First-principles data

Formula & Symmetry & System & Method & Remark & Result \\
\hline
reaction (CF3)2CHOH(g) → CF3CHOH(g) + CF3(g) & - & parent molecule: hexafluoroisopropanol & ωB97M-V//ωB97X-D3(BJ) & not checked against measurements & bond dissociation energy at 0 K 3.84 eV \\
breakdown of SiH3SiH2SiH2 already adsorbed on Co/Si-terminated CoSi(100) into SiH2SiH2* and SiH3* & - & - & rev-vdW-DF2 & - & length of the breaking Si-Si bond at the TS 3.63 angstrom; TS imaginary mode frequency with a frozen slab (absolute value) 68 cm^-1; q_Bader(ads) at the TS 0.22 e; zero-point energy correction to the forward activation energy -0.02 eV \\
bare Mo(110) & - & reaction MoO2(acac)2 → C10H13MoO6* + H* (by C-H scission; MoO2(acac)2 = bis(acetylacetonato)dioxomolybdenum) at a full inhibitor layer of bis(dimethylamino)dimethylsilane (bound by SiMe2(NMe2)2 → SiC6H17N2* + ½ H2; 2.0 per nm²), less one molecule per cell,, 1.54 nm² cell, gas at 10 Pa & transition-state theory on rev-vdW-DF2//r²SCAN+rVV10 & not checked against measurements; with estimated vibrations & Arrhenius parameter Ea for the rate constant from the adsorbed state at 250 °C 0.66 eV; log10 of the forward rate constant from the adsorbed state (s⁻¹) at 250 °C 6.7; base-10 logarithm of the reverse rate coefficient in s⁻¹ at 250 °C 5.9; lg of the reactive collision probability at the surface at 250 °C 0.0 \\
AlNi & No. 221 & Al-site Ti & optB86b-vdW on r²SCAN geometries & not checked against measurements & dissolution energy of Ti with elemental bulk Ti and Al as reference states 0.36 eV \\
the reaction cyclo[C(C(CH2)2)CH(O)CHC(CH)CHCH]* → cyclo[C(C(CH2)2)CH(O)CHC(C)CHCH]* + H* on Ru(0001) & - & - & harmonic transition-state theory on optB88-vdW//rev-vdW-DF2 & the same calculation in rev-vdW-DF2 missed its lab check on barriers & log10 k_fwd (s⁻¹) at 200 °C 10.1; log10 k_fwd (s⁻¹) at 300 °C 10.7; log10 k_fwd (s⁻¹) at 400 °C 11.1; log10 kb (s⁻¹ per site, unit coverages) at 300 °C 8.0 \\
polar orthorhombic (Pca21) ZrO2 with Ca on 6.25% of the cation sites and W on 6.25% of the cation sites & - & stress-free, one quasi-random Zr28Ca2W2O64 cell, single domain, axis 1 the long one and 3 along the polarization as counted from fluorite & DFT (LDA) & not checked against measurements & stiffness tensor element c44 81 GPa; stiffness tensor element c55 85 GPa; stiffness tensor element c66 121 GPa \\
amorphous indium gallium zinc oxide with an atomic ratio of In:Ga:Zn = 1:3:6 & - & O atom (neighbours Ga at 1.88 Å (which has 4 O), Zn at 2.02 Å (4 O), Zn at 2.03 Å (5 O), Zn at 2.05 Å (4 O)), quenched structure 2, no defects, broadening of 1 eV, energy axis shifted so the ZnO peak matches experiment & r²SCAN with a full core hole & such values missed their lab check; a learned potential made the glass & O K-edge XANES onset energy at σ = 0.25 Mb 532.68 eV; center of mass of the O K-edge XAS spectrum between 528 and 548 eV 538.83 eV; energy position of peak 1 of 3 in the O K-edge X-ray absorption near-edge structure 534.6 eV; O K-edge absorption peak energy (2nd of 3 peaks) 536.2 eV; position of the 3rd of 3 oxygen K-edge X-ray absorption peaks 546.0 eV \\
MFM capacitor at V = 0 (film: Pca21 HfO2 (111), both electrodes: MoN (0001) with N termination) & - & 6 cation planes thick, NiAs-type MoN strained to fit the film, abrupt single-domain model, polarization counted from cubic fluorite, at the interface that the polarization points toward & r²SCAN+rVV10 & not checked against measurements; the electrode is strained by up to 5.9%; an electrode reconstructed & number of contacts per unit area between film Hf and electrode Mo atoms 15.6 per nm²; shortest Hf(film)–Mo(electrode) distance 3.39 angstrom; mean contact distance between the film's hafnium and the electrode's molybdenum atoms 3.71 angstrom \\
gas-phase reaction Ir(thd)(C2H4)2 + H2 → IrH(C2H4)2 + Hthd & - & thd: 2,2,6,6-tetramethyl-3,5-heptanedionato & ωB97M-V//PBE0-D3(BJ) & not checked against measurements; the saddle lies below the separated products; oxidative addition wasn't searched & enthalpy of activation at 298 K (one step, relative to separated reactants) 125.2 kJ/mol; one-step Gibbs free energy barrier at 298 K and 1 bar relative to the separated reactants 154 kJ/mol; one-step Gibbs free energy barrier at 500 K and 1 bar relative to the separated reactants 176 kJ/mol; one-step Gibbs free energy barrier at 700 K and 1 bar relative to the separated reactants 199 kJ/mol \\
bare monoclinic HfO2(-111) & - & reaction Hf(CH3COO)2* + CH3COOH(g) → Hf(CH3COO)3* + H* (on O) at a top Hf atom (originally bonded to 6 O), 1.31 nm² cell & RPBE//r²SCAN+rVV10 & not checked against measurements; a state may be metastable & reaction energy of the ligand uptake step -0.47 eV \\
amorphous indium gallium zinc oxide with an atomic ratio of In:Ga:Zn = 3:1:2 & - & In atom (bonded to 5 O; 3.82 Å from the defect) at an O vacancy (charge +2; the missing O was bonded to 1 In and 2 Zn; nearest metals Zn at 2.2 Å, In at 2.6 Å, Zn at 2.9 Å, Zn at 3.2 Å and In at 3.2 Å) & HSE06 on r²SCAN geometries & such values missed their lab check, which had only other elements; a learned potential made the glass & ¹¹⁵In nuclear quadrupole coupling constant (C_Q) -183 MHz \\
an isolated pair of neutral K and Co atoms & - & lowest electronic state found, spin-unrestricted & scalar-relativistic r²SCAN & - & ⟨S²⟩(R = 0.5 Å) 2.01; ⟨S²⟩(R = 0.6 Å) 0.00; ⟨S²⟩(R = 0.7 Å) 0.00; ⟨S²⟩(R = 0.8 Å) 0.00; ⟨S²⟩(R = 0.9 Å) 0.00; ⟨S²⟩(R = 1 Å) 0.00 \\
α-cristobalite SiO2(101) with 4.9 F per nm² & - & etch step (*O)3SiF + ClF3(g) → (*O)2SiF2 + *OClF2 (ClF3 breaking the Si-O back bond), 1.63 nm² cell & RPBE//r²SCAN+rVV10 & not checked against measurements & energy of adsorption before reaction (negative = favourable) 0.20 eV \\
an isolated pair of neutral Rb and Te atoms & - & lowest electronic state found, head-on collision, by centre-of-mass energy & scalar-relativistic PBE0 & not checked against measurements & turning-point distance for a collision energy of 1000 eV 0.695 angstrom; turning-point distance for a collision energy of 3000 eV 0.4873 angstrom \\
theta-Al2O3 & No. 12 & vacancy on the Al sublattice, charge -1, spin 1, on the Al site with 4 O at a mean 1.77 Å, about C2h symmetry, nucleus: Al with 6 O at 1.85 to 2.02 Å, 1.89 Å from the atom with the most spin, mean of 4 alike & PBEsol on HSE06 geometries & the isotropic part lacks core polarization & isotropic component of the aluminum-27 hyperfine interaction -11.5 MHz; ²⁷Al dipolar hyperfine coupling b (A∥ = a_iso + 2b) 0.51 MHz \\
gaseous IrO(OH)2 & - & name: dihydroxooxoiridium & ωB97M-V//ωB97X-D3(BJ) & a ground state's spin is unsure & Ir 5d weight in the excess-electron MO of the relaxed anion 44 %; Ir 6s weight in the excess-electron MO of the relaxed anion 26 %; O 2p weight in the excess-electron MO of the relaxed anion 25 %; excess-electron orbital RMS radius (optimised anion) 1.6 angstrom \\
slab model of the orthorhombic Pca21 ZrO2 (011) surface (free-standing, 12 cation layers) & - & polar axis: c, adsorbates: none, face labels: as-cut polarization & LDA on r²SCAN+rVV10 geometries & not checked against measurements & energy of the parent bulk crystal relative to the bulk monoclinic (P21/c) phase 40.1 meV per cation \\
amorphous ternary oxide containing indium and zinc in a mole ratio of 1 to 1 & - & O atom (bonded to 3 In and 1 Zn at 1.93 to 2.30 Å), sample 1, generated by quenching, no defect introduced & r²SCAN with semicore states & such values missed their lab check; a learned potential made the glass & ¹⁷O quadrupolar coupling constant C_Q -2.37 MHz \\
SiH4 on bare tetragonal rutile TiO2(110) & - & coverage 0.87 per nm², reacted: split into SiH3 (on O) and H (on O), 1 Si-H bond opened & HSE06-D3//r²SCAN+rVV10 & not checked against measurements; electrons probably enter the slab's conduction band, so it's sensitive to the cell and method; depends on the slab's thickness; other products may be lower & energy change on reactive adsorption of the gas-phase molecule (negative if exothermic) -1.10 eV \\
vacancy-compensated Sc-doped Pca2₁ Hf0.5Zr0.5O2, Sc on 6.25% of cation sites and vacancies on 1.56% of O sites & - & -3% biaxially strained (001) film, disorder represented by a single Hf15Zr15Sc2O63 SQS, concerted polarization flip, polar and spacer layers exchanging roles & DFT-PBEsol & the same calculation in r2SCAN+rVV10 missed its lab check; real films switch at far lower fields & intrinsic coercive field from max. dE/dP along the path, forward switching 11.3 MV/cm; intrinsic switching field from the maximum slope of the energy path, backward 10.6 MV/cm \\
hydrogen transfer from adsorbed Ta(CH3O)(NH) to the N-terminated ε-TaN(10-11) surface to form adsorbed Ta(CH3O)N & - & - & rev-vdW-DF2 & - & nitrogen-hydrogen distance in the activated complex (bond being broken) 1.32 angstrom; TS imaginary mode frequency with a frozen slab (absolute value) 1297 cm^-1; q_Bader(ads) at the TS 0.17 e; zero-point energy correction to the forward activation energy -0.14 eV \\
the gas-phase dissociative ionization e⁻ + SeH(tBu) → SeH⁺ + tBu + 2 e⁻ & - & - & PBE0-D3(BJ)//ωB97X-D3(BJ) & not checked against measurements & thermochemical threshold at 0 K 12.20 eV \\
amorphous In-Zn oxide (In:Zn = 1:3) & - & Zn atom (bonded to 5 O at 2.06 to 2.14 Å), defect-free, quenched sample 4 & r²SCAN with semicore states & such values missed their lab check; a learned potential made the glass & electric quadrupole interaction constant C_Q(⁶⁷Zn) 15.0 MHz \\
gaseous AlHCl2 & - & name: dichlorohydridoaluminium & ωB97M-V//ωB97X-D3(BJ) & - & Al 3p weight in the excess-electron MO of the relaxed anion 45 %; Al 3s weight in the excess-electron MO of the relaxed anion 26 %; Cl 3p weight in the excess-electron MO of the relaxed anion 14 %; H 1s weight in the excess-electron MO of the relaxed anion 7 %; excess-electron MO fraction outside the free atoms' occupied AO shells (optimized anion) 8 %; excess-electron orbital RMS radius (optimised anion) 2.0 angstrom \\
Si2N2O & No. 36 & vacancy on the Si sublattice adjacent to a vacancy on the N sublattice, charge +1, spin 1, about C1 symmetry, nucleus: Si with 1 O at 1.61 Å and 3 N at 1.70 to 1.95 Å, 6.61 Å from the atom with the most spin & PBEsol on HSE06 geometries & the isotropic part lacks core polarization & ²⁹Si Fermi contact term -8.61 MHz; ²⁹Si anisotropic HFCC A_aniso (A∥ = A_iso + 2A_aniso) -1.32 MHz \\
aqueous cleavage of the Si-C bond of Si(OH)3-C≡CH (a cluster model of a low-k film, as made or after a plasma) by acid hydrolysis with H3O⁺ & - & 3 added explicit waters, c(etchant) = 1 mol/L, along the associative path & ωB97M-V/SMD//B3LYP-D4 & this method missed its lab check; probably too high, as the hydronium must stay beside the bond & effective activation Gibbs energy at 25 °C (maximum rise above the lowest preceding minimum, reactants included) 149.5 kJ/mol; log10(k_Eyring/s⁻¹) per bond at 25 °C with 1 mol/L etchant -13.4; decimal logarithm of the second-order Eyring rate coefficient per bond in dm³ mol⁻¹ s⁻¹ at 25 °C and infinite dilution -13.4 \\
elementary step AlClI2* → AlClI* + I* on the Al-terminated (110) surface of γ-TiAl & - & - & rev-vdW-DF2 & this method missed its lab check; no saddle was found on the path & barrier along the proposed path, relative to the adsorbed reactant 0.04 eV; energy of the highest point on the proposed path relative to the gas-phase reactant -2.20 eV \\
free-standing 2H-MoS2 monolayer with O replacing one S atom and a neighbouring S atom missing from the same plane & - & - & DFT-HSE06 & may be a broken-symmetry spin state; such sites, shapes and spins missed their lab check & spin magnetic moment per supercell, charge state -1 1 μB \\
β-Si3N4 & No. 176 & interstitial O atom, charge state 0, Cs symmetry & HSE06 at r²SCAN's lattice & - & bond length r(O–N) in the defect centre 1.483 angstrom \\
c-BN & - & N-site O, lowest-energy structure taken separately for each charge & DFT-HSE06 & not checked against measurements & defect relaxation volume in charge state -1 at EF = E_VBM 4.6 Å³; relaxation volume in charge state -1 with the Fermi level at the conduction band minimum 4.1 Å³; minimum dE_f/dε over defect orientations for biaxial tensile strain in the (001) plane, q = -1, EF at the VBM -202 meV/%; (dE_f/dε_∥)_max over orientations, (001) biaxial strain, tension positive, q = -1, EF = E_VBM -141 meV/%; strain derivative of the defect formation energy for uniaxial stress along [110] (tensile strain positive), charge state -1, EF at the VBM, minimum over defect orientations -139 meV/%; formation energy change per unit tensile strain under [110] uniaxial stress, highest value over orientations, q = -1, EF at the valence band maximum -4 meV/% \\
an isolated pair of neutral Al and V atoms & - & lowest electronic state found, classical scattering by the repulsive part of the potential, by centre-of-mass energy & scalar-relativistic MP2 & not checked against measurements & momentum-transfer cross section at 100 eV 3.08 Å²; momentum-transfer cross section at 300 eV 1.74 Å²; momentum-transfer cross section at 1000 eV 0.772 Å²; momentum-transfer cross section at 3000 eV 0.347 Å² \\
OH-terminated disordered RuO2 layer on Ru(0001) at 3.8 OH/nm², modelling native ruthenium oxide & - & reaction MoCl5 → MoCl4* + Cl*, surface cell area 1.57 nm² & optB88-vdW//r²SCAN+rVV10 & r2SCAN+rVV10 missed its lab check on barriers; a lower path may exist; its electronic state is in doubt; one patch of a glass that a learned potential made; other bonds change too & ETS relative to the separated reactants -1.99 eV \\